Computed values

DFT-HSE06 gives C_Al in sapphire (aluminium oxide) (remark: shallow levels aren't counted) a q_max (most positive stable charge) of 3 e.